* W Σ5(310) grain boundary with C at interstitial site 1: r²SCAN (on a learned potential's structure, mesh ang: 24, spin orbit: True) segregation energy per point defect -2.77 eV, interfacial energy of the grain boundary -0.39 J/m2